Simulation summary

DFT (PBE) gives CsKTeCl6 [F-43m] a mean electron effective mass of 0.67 electron masses. PBE+D3(BJ) gives 1T-SnSSe (-1% biaxial strain in the (0001) plane) a mean electron effective mass of 0.31 electron masses. optB88-vdW gives GeHf5N8 [Pm] (remark: doubtful) a mean electron effective mass of 0.44 electron masses. DFT (LDA) gives GeSiO₄ [P2₁] (+3% biaxial strain in the (001) plane) a mean electron effective mass of 0.55 electron masses. DFT (LDA) predicts that the barium strontium zirconium oxide BaSrZr₂O₆ [Fm3̄m] has a mean electron effective mass of 0.48 electron masses. PW91 gives the lithium scandium hafnium oxide LiScHf₂O₆ [Pmm2] a mean electron effective mass of 0.85 electron masses. DFT (LDA) predicts that In2Ga3AlN6 [Cm] (-3% biaxial strain in the (001) plane) has a mean electron effective mass of 0.15 electron masses. TPSS gives the scandium aluminum oxide ScAl₃O₆ [P3̄m1] a mean electron effective mass of 0.40 electron masses. DFT (PBE) predicts that Ba₃Pb₃P₄S₁₆ [C2/m] has a mean electron effective mass of 0.60 electron masses. DFT (r2SCAN) gives Al₃AsSb₂ [I4̄m2] a mean electron effective mass of 0.18 electron masses. DFT (PBE) predicts that Ca2InTaO6 [P4/mmm] (remark: doubtful) has a mean electron effective mass of 0.46 electron masses. r2SCAN+rVV10 gives Li₅Cl₄Br [I4/mmm] (at 4 GPa) a mean electron effective mass of 0.45 electron masses. DFT (PBE) predicts that β-Ge3N4 [P63/m] (+2% biaxial strain in the (0001) plane, other dimensions held) has a mean electron effective mass of 0.20 electron masses. DFT (LDA) gives In3GaP4 [Cm] (-0.75% biaxial strain in the (001) plane) (remark: doubtful: the gap is so narrow that the bands may be inverted) a mean electron effective mass of 0.04 electron masses. WC gives the tin zirconium titanium oxide Sn₂ZrTiO₆ [Amm2] (remark: doubtful: it relaxed to a cell whose proportions differ from the given one's by over 8%) a mean electron effective mass of 0.29 electron masses. optB88-vdW gives Hf3Si3N8 [P-6] a mean electron effective mass of 0.43 electron masses. PBE+D3(BJ) gives Al2TeSe [R3m] a mean electron effective mass of 0.35 electron masses. DFT (LDA) gives tin monoxide [Cmc2₁] (at 1 GPa) a mean electron effective mass of 0.26 electron masses. DFT (PBE) gives the yttrium lutetium tantalum oxide YLuTa₂O₈ [P2] a mean electron effective mass of 2.64 electron masses. DFT (PBEsol) gives CdSiMoO₆ [P312] a mean electron effective mass of 1.12 electron masses. DFT (PBE) predicts that lithium tellurite [Cc] has a mean electron effective mass of 0.96 electron masses. RPBE+D3 predicts that an ultrathin sheet of BiSbSeTe₂ (+3.2% uniaxial strain in its plane, at right angles to a shortest lattice vector) has a mean electron effective mass of 0.10 electron masses. DFT (PBE) gives B₂Te₅ [I4/m] a mean electron effective mass of 0.41 electron masses. DFT (LDA) gives potassium lutetium sulfide [R3̄m] (at 2 GPa) a mean electron effective mass of 0.44 electron masses. DFT (PBE) predicts that the cadmium mercury zinc selenide Cd₃HgZn₂Se₆ [Cm] (remark: doubtful: the gap is so narrow that the bands may be inverted) has a mean electron effective mass of 0.04 electron masses. DFT (PBEsol) predicts that HfSi₂O₆ [C222] has a mean electron effective mass of 0.57 electron masses. GLLB-SC gives AsTaO₄ [Cmmm] a mean electron effective mass of 0.48 electron masses. PBE+D3(BJ) gives WSeTe [P6̄m2] (remark: doubtful) a mean electron effective mass of 0.46 electron masses. DFT (LDA) gives spinel zirconium(IV) nitride a mean electron effective mass of 0.24 electron masses. DFT (PBE) gives CdHgPCl [Pmm2] (+2.4% biaxial strain in the (010) plane) a mean electron effective mass of 0.19 electron masses. DFT (PBEsol) predicts that the indium gallium aluminum nitride InGaAlN₃ [Imm2] (+1.2% biaxial strain in the (001) plane) has a mean electron effective mass of 0.15 electron masses. optB88-vdW predicts that the zirconium platinum sulfide ZrPtS₄ [C2/m] has a mean electron effective mass of 0.39 electron masses.